Calculated properties

compound & system & functional & remark & isotropic ²⁹Si hyperfine coupling a [MHz] & axial ²⁹Si hyperfine coupling b (A∥ = a + 2b) [MHz] \\
\hline
4H-SiC & fluorine-beryllium pair (F_C–Be_Si), 4H polytype, charge 0, spin 1/2, on the hexagonal site of Si and the quasi-cubic site of C, about C1 symmetry, nucleus: Si with 3 C at 1.85 to 1.86 Å, with the most spin & r2SCAN on HSE06 geometries & this charge is never the stable one; the isotropic part lacks core polarization & -364 & -62.6 \\